Computed values

the reaction Ru(CH3)Cp(CO)2* + H* → Ru(CH3)(CO)2* + CpH* on Ru(0001) was studied in harmonic transition-state theory on optB88-vdW//rev-vdW-DF2 (remark: the same calculation in rev-vdW-DF2 missed its lab check on barriers; only an estimate, as no saddle converged), where its base-10 logarithm of the per-site forward rate constant in s⁻¹ at 200 °C and unit coverages equals 3.7, its base-10 logarithm of the per-site forward rate constant in s⁻¹ at 300 °C and unit coverages equals 5.5, its base-10 logarithm of the per-site forward rate constant in s⁻¹ at 400 °C and unit coverages equals 6.8 and its log10 of the backward rate constant in site⁻¹ s⁻¹ at 300 °C and unit coverages equals 2.7.
Li adsorbed on free-standing monolayer 1T-SnS2 was studied in r2SCAN+rVV10 (remark: a shallow level, mostly set by the cell's size; depends on the cell's size; such values missed their lab check), where its (+1/0) defect level above the top of the valence band equals 1.55 eV, its (+1/0) defect level below the bottom of the conduction band equals 0.40 eV and its vacuum-referenced (+1/0) charge transition level equals -5.56 eV.
Within r2SCAN meta-GGA, interstitial Ta in TaSi2 (space group P6222) (remark: not checked against measurements; a lower path may exist) is found to have an activation volume of migration in the basal plane of 6.1 Å3, an in-plane attempt frequency ν* (Vineyard), basal plane of 14 THz and a magnitude of the imaginary frequency at the saddle point for basal-plane migration of 2.0 THz.
Within DFT (PBEsol), polar orthorhombic (Pca21) Hf0.5Zr0.5O2 with Ce on 6.25% of the cation sites ((111) film at -2% biaxial strain, one quasi-random Hf15Zr15Ce2O64 cell, single domain, axis 1 the long one and 3 along the polarization as counted from fluorite) (remark: not checked against measurements) is found to have a piezoelectric stress coefficient e33 of -1.88 C m⁻², a piezoelectric stress coefficient e31 of -1.14 C m⁻², a piezoelectric stress coefficient e32 of -1.66 C m⁻², a piezoelectric stress coefficient e15 of -0.10 C m⁻² and a piezoelectric stress coefficient e24 of 0.79 C m⁻².
Within r2SCAN+rVV10, wurtzite AlN containing 50 at.% scandium relative to total cations ((0001) thin film under +1% biaxial strain, one quasirandom Al24Sc24N48 supercell) is found to have an average Bader charge per Al atom of 2.49 e, an average Bader charge per Sc atom of 1.89 e and an average Bader charge per N atom of -2.19 e.
A Zn atom (neighbours O at 1.81, 1.89 and 2.21 Å; H at 1.75 Å; nearest metal Ga at 2.73 Å; 1.75 Å from the defect) at an O vacancy holding two H (charge +2; as one H on metal and a hydroxyl; the missing O was bonded to 1 In and 3 Zn; nearest metals Zn at 2.0 Å, Zn at 2.0 Å, In at 2.1 Å, Zn at 2.4 Å and Zn at 3.6 Å) in amorphous mixed oxide of indium, gallium and zinc in the atomic proportions 1:1:2 was studied in HSE06 on r2SCAN geometries (remark: such values missed their lab check; a learned potential made the glass), where its nuclear quadrupole coupling constant C_Q of ⁶⁷Zn equals -40.2 MHz and its electric-field-gradient (EFG) asymmetry η equals 0.72.
loss of a C atom from CH2C* to the Mo(110) surface, leaving CH2* + C* was studied in rev-vdW-DF2 (remark: this method missed its lab check), where its reaction barrier measured from the adsorbed reactant equals 1.18 eV.
Within r2SCAN meta-GGA, the O-site N dopant in amorphous InGaZnO (In/Ga/Zn = 3/1/1) (mean of the values at the individual sites) (remark: a learned potential made the glass; not checked against measurements, and a related check on crystals missed; a single hole may be bound too weakly) is found to have a (+1/0) defect level below the bottom of the conduction band of 0.43 eV, a (0/-1) defect level below the bottom of the conduction band of 0.18 eV, a (+1/0) defect level above the top of the valence band of 0.73 eV and a (0/-1) defect level above the top of the valence band of 0.98 eV.
Within r2SCAN meta-GGA, amorphous Ti60Ni40 (remark: not checked against measurements; a learned potential made the glass) is found to have a density of 6.07 g/cm³ and a rough bulk modulus of 150 GPa.
A Mg interstitial (Mg_i) in cubic zinc telluride was studied in r2SCAN+rVV10, where its Q_Bader(Mg), q = +2 equals 1.65 e.
Nb migration by the vacancy mechanism in fluorite-type CoSi2 (space group Fm-3m) (path: the lowest for long-range travel, on Co's site, paired with a vacancy of Co) was studied in r2SCAN meta-GGA (remark: a rival form or path lies close; not checked against measurements), where its migration volume (positive if pressure raises the barrier) equals 6.4 Å3, its lowest slope of migration energy vs. tensile biaxial strain in the (001) plane among hop orientations equals -239 meV/%, its maximum ∂Em/∂ε_biax over orientations, (001) plane, tensile strain positive equals 137 meV/%, its smallest signed change in migration barrier per unit tensile strain over all orientations, uniaxial stress along [100] equals -144 meV/% and its maximum strain derivative of the migration barrier over orientations, uniaxial stress along [100] (tensile strain positive) equals 91 meV/%.
Vacancy-assisted Co migration in pentatitanium trisilicide (Ti5Si3) (space group P6_3/mcm) (substituting for Ti, as a complex with a vacant Ti site) was studied in r2SCAN meta-GGA (remark: not checked against measurements; activation energies built on it missed their lab check), where its migration energy along [001] equals 2.62 eV, its upper bound on the barrier to 3D long-range migration, Em equals 3.25 eV and its highest saddle-point energy for solute jumps, relative to the most stable solute–vacancy pair equals 2.29 eV.
Within r2SCAN molecular dynamics, a primary Si recoil in elemental silicon (Si) (space group Fd-3m) (single 35.7 eV recoil along [-1 0.03 0.54] in a 144-atom cell at 0 K, 4-fold Si coordination, launched 40° from the vector to a bonded neighbour, initial line of flight passing 1.1 Å from the Si atom 3.7 Å ahead) (remark: from the last frame, without relaxing) is found to have a number of surviving Si vacancies of 1, a final N_int + N_off-site + N_antisite of 1, a number of same-species replacements of 2 and a final PKA displacement of 4.3 Å.
An In atom (bonded to 5 O at 2.07 to 2.23 Å) in amorphous InGaZnO4 with a low mass density of 4.75 g cm⁻³ (melt-quench model no. 2, without defects) was studied in HSE06 on r2SCAN geometries (remark: such values missed their lab check, which had only other elements; a learned potential made the glass; the sign means little, as η is near 1), where its indium-115 quadrupolar coupling C_Q equals 209 MHz.
O atom loss from gaseous ReO2F to form ReOF was studied in PBE0-D3(BJ)//ωB97X-D3(BJ) (remark: not checked against measurements), where its D_0 equals 6.76 eV.
Within DFT-LDA, polar orthorhombic (Pca21) HfO2 with Mg on 3.12% of the cation sites and compensating vacancies on 1.56% of the O sites ((001) film at -2% biaxial strain, one quasi-random Hf31MgO63 cell) (remark: not checked against measurements) is found to have a lattice parameter a of 5.070 Å, a lattice constant b of 4.876 Å and a unit-cell parameter c of 5.080 Å.
the gas-phase dissociation Ir(C5Me5)(C2H4)2 → Ir(C5Me5)(C2H4) + C2H4 was studied in PBE0-D3(BJ)//ωB97X-D3(BJ) (remark: not checked against measurements), where its D_0 equals 2.15 eV.
Ga replacing Zr (GaZr) in monoclinic zirconium(IV) oxide was studied in HSE06 hybrid DFT, where its minimum Ga–O interatomic distance in charge state +1 equals 1.87 Å, its gallium displacement from the lattice site in the +1 charge state equals 0.46 Å, its minimum Ga–O interatomic distance in charge state -1 equals 1.93 Å and its gallium displacement from the lattice site in the -1 charge state equals 0.17 Å.
tetragonal (P42/nmc) HfO2 co-doped with La on 12.5% and Ge on 6.25% of the cation sites, with compensating vacancies on 3.12% of the O sites (fully relaxed Hf26La4Ge2O62 supercell, one special quasi-random structure) was studied in HSE06 on r2SCAN+rVV10 geometries (remark: not checked against measurements; the polar phase is strongly distorted; the tetragonal cell is distorted, and is tetragonal only on average), where its energy of the highest filled state with respect to the polar Pca2_1 phase's, with the anions as the alignment reference equals -0.11 eV and its conduction-band offset relative to the polar Pca21 phase (anion-aligned) equals 0.18 eV.
SrAg5 (space group P6/mmm) (r²SCAN geometry) was studied in HSE06 + Boltzmann transport with a constant mean free path (remark: the same calculation in r2SCAN missed its lab check), where its weak-field ordinary Hall coefficient at 295 K with the magnetic field along the a axis equals -1.27 ×10⁻¹⁰ m³/C, its low-field ordinary Hall coeff. (295 K, B ∥ c, n-type negative) equals -2.84 ×10⁻¹⁰ m³/C and its direction-averaged initial slope dρ_H/dB of the ordinary Hall resistivity at 295 K (negative if electron-like) equals -1.79 ×10⁻¹⁰ m³/C.
Ni(111) with adsorbed CH3CH(CH3)O was studied in r2SCAN+rVV10//rev-vdW-DF2 (remark: the same calculation in rev-vdW-DF2 missed its lab check), where its formation energy relative to CH4(g), H2O(g) and H2(g) equals 1.14 eV.
the I⁻ + SiHFI dissociation channel of isolated SiHFI2⁻ was studied in ωB97M-V//ωB97X-D3(BJ) (remark: not checked against measurements), where its D(0 K) equals 1.36 eV.
Within HSE06 hybrid DFT, substitutional V at the W site in freestanding monolayer 2H-WS2 under 2% biaxial tensile strain (remark: such sites, shapes and spins missed their lab check) is found to have a dNN(V–S), q = -1 of 2.36 Å and a q_Bader(V), charge state -1 of 1.47 e.
Ti2CS (space group P6_3/mmc) (r²SCAN geometry) was studied in r2SCAN meta-GGA, where its mean Fermi velocity vF equals 4.41 ×10⁵ m/s.